r²SCAN run on Pd7InTe2 (space group I4/mmm) finished: number of electrons in occupied 4d states per Pd atom = 9.3, Pd 4d-band center vs. EF (occupied states) = -2.98 eV, number of electrons in occupied 5s states per In atom = 1.2, In 5s-band center vs. EF (occupied states) = -6.19 eV, number of electrons in occupied 5p states per In atom = 1.9, In 5p-band center vs. EF (occupied states) = -3.87 eV
r²SCAN run on ordered Ta2Ga0.5Al0.5B (space group P-6m2) finished: number of electrons in occupied 3p states per Al atom = 2.2, Al 3p-band center vs. EF (occupied states) = -2.88 eV, number of electrons in occupied 2p states per B atom = 2.5, B 2p-band center vs. EF (occupied states) = -3.31 eV
r²SCAN run on Pt2HfAl (space group P63/mmc) finished: number of electrons in occupied 5d states per Hf atom = 2.8, Hf 5d-band center vs. EF (occupied states) = -3.00 eV, number of electrons in occupied 5d states per Pt atom = 8.9, Pt 5d-band center vs. EF (occupied states) = -4.02 eV, number of electrons in occupied 3p states per Al atom = 2.4, Al 3p-band center vs. EF (occupied states) = -3.63 eV
r2SCAN+rVV10 run on Ag3Bi3SnSe8 (space group R-3m) finished: number of electrons in occupied 4d states per Ag atom = 9.8, Ag 4d-band center vs. EF (occupied states) = -3.86 eV, number of electrons in occupied 6s states per Bi atom = 2.0, Bi 6s-band center vs. EF (occupied states) = -10.77 eV, number of electrons in occupied 6p states per Bi atom = 2.3, number of electrons in occupied 5s states per Sn atom = 1.3
r2SCAN+rVV10 run on C18H14N4S3 (space group C2/c) finished: number of electrons in occupied 3p states per S atom = 3.6, DOS-weighted average of E − E_VBM over occupied S 3p states = -4.55 eV
r²SCAN run on Ca2AgAl (space group P4/mmm) finished: number of electrons in occupied 4d states per Ag atom = 9.9, Ag 4d-band center vs. EF (occupied states) = -4.94 eV, number of electrons in occupied 3p states per Al atom = 2.9, Al 3p-band center vs. EF (occupied states) = -1.37 eV
r2SCAN+rVV10 run on TlBS2 (space group R-3c) finished: number of electrons in occupied 6s states per Tl atom = 1.9, DOS-weighted average of E − E_VBM over occupied Tl 6s states = -4.30 eV, number of electrons in occupied 6p states per Tl atom = 0.9, number of electrons in occupied 2p states per B atom = 2.3, number of electrons in occupied 3p states per S atom = 4.4, DOS-weighted average of E − E_VBM over occupied S 3p states = -3.28 eV
r²SCAN run on Ti4Ru7Sb6 (space group Im-3m) finished: number of electrons in occupied 3d states per Ti atom = 2.8, Ti 3d-band center vs. EF (occupied states) = -2.15 eV, number of electrons in occupied 4d states per Ru atom = 7.6, Ru 4d-band center vs. EF (occupied states) = -2.52 eV, number of electrons in occupied 5s states per Sb atom = 1.5, Sb 5s-band center vs. EF (occupied states) = -10.74 eV
r²SCAN run on NbSiSb (space group P4/nmm) finished: number of electrons in occupied 5p states per Sb atom = 3.2, Sb 5p-band center vs. EF (occupied states) = -3.80 eV
r²SCAN run on Ac2Ta2O7Cl2 (space group C2/m) finished: number of electrons in occupied 6d states per Ac atom = 1.1, DOS-weighted average of E − E_VBM over occupied Ac 6d states = -2.43 eV, number of electrons in occupied 5f states per Ac atom = 0.4, DOS-weighted average of E − E_VBM over occupied Ac 5f states = -1.91 eV, number of electrons in occupied 5d states per Ta atom = 2.3, DOS-weighted average of E − E_VBM over occupied Ta 5d states = -3.51 eV
r²SCAN run on ScAg4Zn5 (space group P4/mmm) finished: number of electrons in occupied 3d states per Sc atom = 2.3, Sc 3d-band center vs. EF (occupied states) = -1.51 eV, number of electrons in occupied 4d states per Ag atom = 9.9, Ag 4d-band center vs. EF (occupied states) = -5.36 eV, number of electrons in occupied 3d states per Zn atom = 10, Zn 3d-band center vs. EF (occupied states) = -7.68 eV
r²SCAN run on CoAsTe (space group P213) finished: number of electrons in occupied 3d states per Co atom = 7.9, DOS-weighted average of E − E_VBM over occupied Co 3d states = -1.48 eV, number of electrons in occupied 4s states per As atom = 1.8, DOS-weighted average of E − E_VBM over occupied As 4s states = -10.64 eV, number of electrons in occupied 4p states per As atom = 3.5, DOS-weighted average of E − E_VBM over occupied As 4p states = -3.14 eV